Computed values

β-Ga2O3 (C2/m) with Se on 5.56% of the O sites (3.2×10²¹ cm⁻³) (periodic array of neutral dopants, site beside 3 Ga (1 of them tetrahedral), at the undoped r2SCAN lattice, no spin-orbit coupling) was studied in HSE06 on r2SCAN geometries (remark: not checked against measurements), where its band velocity relative to the undoped band's (corrected for the array's band folding, conduction band, at the level that one electron per dopant would reach) equals 0.99, its spectral weight kept by the unfolded band (conduction band, at the level that one electron per dopant would reach) equals 88 %, its share of the band on Se (conduction band, at the level that one electron per dopant would reach) equals 3.3 % and its share of the band on the replaced atom before doping (conduction band, at the level that one electron per dopant would reach) equals 3.2 %.